DFT results

Formula	Symmetry	Case	Functional	Density of electronic states g(E) within roughly 0.2 eV on either side of the Fermi level [states/eV per atom]
V3Ru3Ga2	R3m	(11-20) surface, 10.5 Å film	r2SCAN+rVV10	0.755
Ti-Co compound Ti₄Co	No. 87	(100) surface, 14.0 Å thick layer	BLYP	1.375